DFT results

According to the study of a defect (r2SCAN+rVV10, against HSE06's band edges), a hydrogen interstitial defect (H_i) in indium selenide (InSe3) (P1) has a defect's formation energy in mid-gap, under the growth that favours it of 1.30 eV.